Simulation summary

Formula & Space group & Case & Functional & Remark & Result \\
\hline
isolated Nb⁰–Xe⁰ atom pair & - & lowest-energy state found, with respect to the isolated atoms & scalar-relativistic LDA & not checked against measurements & potential energy of interaction with the atoms 2.4 Å apart 0.227 eV; potential energy of interaction with the atoms 2.6 Å apart -0.311 eV; potential energy of interaction with the atoms 2.8 Å apart -0.435 eV; potential energy of interaction with the atoms 3 Å apart -0.400 eV \\
Al$_{2}$Sc & Fd$\bar{3}$m & randomly located scandium vacancy defects (V_Sc), 18% of Sc sites, equivalent to 5.9 per 100 total lattice sites, no thermal vibrations, isotropic average & PBEsol + Kubo-Greenwood & not checked against measurements & residual resistivity ρ$_{0}$ 92.9 micro-ohm cm; specific residual resistivity of the defects ρ$_{0}$/c 16 μΩ cm per % of sites \\
bare Si(001) slab with 2×1 surface periodicity & - & reaction SiH3Cl(g) → SiH2Cl* + H* (dissociative adsorption) at facing atoms of two dimer rows (bare Si and bare Si), slab area 2.36 nm² per cell & r²SCAN+rVV10 & not checked against measurements & E$_{ads}$ before reaction (negative = bound) -0.47 eV; ΔE$_{rxn}$ (separated reactants → product) -1.87 eV \\
low quartz (SiO$_{2}$) & - & sodium-for-silicon substitution (NaSi) & r²SCAN with HSE06 band edges & - & zero-phonon transition energy for electron capture by the q = 0 defect 4.75 eV; relaxation energy for electron capture in charge state 0 1.50 eV; mean energy of the phonons coupled to electron capture by a center of charge 0 79 meV; classical nonradiative multiphonon (NMP) barrier for electron capture in charge state 0 1.75 eV; free-to-bound emission linewidth at room temperature (electron capture in charge state 0) 0.85 eV \\
RhCl(CO)2 adsorbed on Rh(111) precovered with 11.9 H per nm² & - & 1.01 nm² cell & r²SCAN+rVV10//rev-vdW-DF2 & the same calculation in rev-vdW-DF2 missed its lab check on clean surfaces; the slab's lower magnetic state isn't used & energy of adsorption (negative = exothermic) -3.19 eV; change in adsorption energy relative to the clean surface (positive = weaker binding) 0.95 eV \\
a-InGaZnO$_{4}$ (cooling rate 3 K/ps) & - & In atom (bonded to 6 O; 3.72 Å from the defect) at an O vacancy holding one H (charge +1; as H on metal; the missing O was bonded to 2 In and 1 Ga; nearest metals Ga at 1.9 Å, In at 2.0 Å, In at 2.4 Å, Ga at 3.3 Å and Zn at 3.4 Å) & DFT (r2SCAN) & not checked against measurements; a learned potential made the glass; without the cell's charged background, about 0.2 eV higher per unit of positive charge; with the core hole its sign may differ & initial-state indium 1s core-electron binding energy minus its mean value in the film without defects 0.07 eV; initial-state In 1s core-level binding energy shift relative to the same atom in the defect-free structure 0.06 eV \\
Ti$_{2}$Pd$_{3}$ & Cmcm & r²SCAN geometry, cell setting with c < b < a & hybrid DFT (HSE06) & - & (ρ₀λ)_a, constant mean free path 26.2 ×10⁻¹⁶ Ω m²; product of bulk resistivity and electron mean free path for current along b, with constant mean free path 15.7 ×10⁻¹⁶ Ω m²; ρ₀λ product along c (constant mean free path approximation) 15.1 ×10⁻¹⁶ Ω m²; constant-mean-free-path ρλ (harmonic mean over the three principal axes) 17.9 ×10⁻¹⁶ Ω m² \\
gaseous MoCl2(PMe3) & - & name: dichloro(trimethylphosphine)molybdenum & ωB97M-V//ωB97X-D3(BJ) & not checked against measurements & ionisation energy (vertical) 7.39 eV; adiabatic ionization potential 6.90 eV; vertical electron affinity 0.60 eV \\
aqueous Si(GeH$_{3}$)F$_{2}$-GeH$_{3}$ + HF$_{2}$⁻ reaction (Si–Ge cleavage, SiGe cluster model) & - & 3 added explicit waters, c(etchant) = 1 mol/L, along the associative path & LC-ωPBE-D3(BJ)/SMD//B3LYP-D4 & this method missed its lab check & ΔG(separated reactants → reactant complex) at 25 °C 26.9 kJ/mol; Gibbs free energy of the first intermediate (adduct) relative to the separated reactants at 25 °C 9.9 kJ/mol; Gibbs energy change from the separated reactants to transition state 2 (formation of the Si–F bond accompanied by hydrogen transfer) at 25 °C 42.7 kJ/mol; free energy of intermediate 2 (an adduct) with respect to the isolated reactants at 25 °C 29.2 kJ/mol; Gibbs free energy of TS3 (Si-Ge bond cleavage) relative to the separated reactants at 25 °C 63.6 kJ/mol; INT3 free energy at 25 °C referenced to infinitely separated reactants (after bond scission, with a new group on the reaction center) 25.2 kJ/mol \\
an antiparallel bilayer of HfSe2 on GaSe midway between AbbA BaC and AbbA CbA stacking & - & sites lettered from the bottom, anions in capitals, strained to a common lattice & HSE06-D3(BJ) on r²SCAN+rVV10 geometries & not checked against measurements; sensitive to the layer spacing, which this method didn't relax & stacking energy relative to AbbA BaC 10.45 meV per unit cell \\
SiH2 adsorbed on Si/Ti-terminated C54-TiSi2(131) (axes a < b < c) & - & - & optB88-vdW//rev-vdW-DF2 & the same calculation in rev-vdW-DF2 missed its lab check & formation energy with SiH$_{4}$(g) and H$_{2}$(g) as reference states -1.14 eV \\
adsorbed SiF$_{4}$ on Si-terminated CoSi$_{2}$(111) & - & - & detailed balance with unit sticking on optB88-vdW//rev-vdW-DF2 & the same calculation in rev-vdW-DF2 missed its lab check on binding energies & log10 k$_{des}$ (s⁻¹) at 200 °C 12.4; log10 k$_{des}$ (s⁻¹) at 300 °C 12.7; log10 k$_{des}$ (s⁻¹) at 400 °C 12.9 \\
HfZrO4 & Pc & W on Hf's site, an ordered alloy, in its lowest form at each charge & hybrid DFT (HSE06) & not checked against measurements & defect relaxation volume in charge state +1 at E$_{F}$ = E$_{VBM}$ -4.5 Å³; relaxation volume of the defect with charge +1, electron chemical potential at the CBM -2.8 Å³ \\
pristine ruthenium (0001) substrate & - & surface Ru atom (bonded to 9 Ru, and to Hf of the adsorbate; level with the adsorbate-free surface's top heavy atom) beside the adsorbed product of the step Hf(NMe2)4 → Hf(NMe2)3* + NMe2*, adsorbed at a surface density of 0.99 × 10¹⁴ per cm² & r²SCAN+rVV10 & the product may have lower forms & shortest Ru–Ru bond 2.60 Å; maximum bond distance r$_{max}$(Ru–Ru) 2.83 Å; d(Ru–Hf_ads) 2.61 Å \\
aqueous-phase scission of the aluminum–oxygen bond in AlF$_{2}$(H$_{2}$O)-OAl(OH)$_{2}$(H$_{2}$O) (a molecular model for Al$_{2}$O$_{3}$) by the F⁻ ion & - & with 3 extra explicit water molecules and 1 M etchant, route where the new group first attaches to the metal & ωB97M-V/SMD//B3LYP-D4 & this method missed its lab check; includes the metal's uptake of water; the metal may hold too few waters; forms with a further bridge, which can be much lower, were left out & ΔG(separated reactants → reactant complex) at 25 °C -10.3 kJ/mol; free energy of TS1 (Al–F formation with H transfer) relative to the isolated reactants at 25 °C 13.4 kJ/mol; Gibbs energy with respect to the infinitely separated reactants of the intermediate with the bond intact and a new group other than water coordinated to the metal at 25 °C -55.1 kJ/mol; Gibbs free energy change ΔG on going from the separated reactants to the second TS (Al–O scission) at 25 °C -16.6 kJ/mol; product-complex free energy at 25 °C, referenced to the free reactants -31.7 kJ/mol \\
gas-phase reaction Al(CH3CH(CH3)O)(N(CH3)2)2 → Al(N(CH3)2)2(CH3CHO) + CH3 & - & - & a collision-limit estimate on ωB97M(2)//PBE0-D3(BJ) with Lindemann falloff & not checked against measurements & log10 of the upper limit to the rate constant in s⁻¹ at 300 °C in 100 Pa of N$_{2}$ -13.5 \\